DFT-LDA predicts that hafnium substituting for titanium (Hf_{Ti}) (6-fold site) in η-carbide-type Cu2Ti4O (on 1 of 16 sublattice sites) (remark: doubtful: it includes the strain energy of another functional's geometry) has an energy of substitution of 0.35 eV.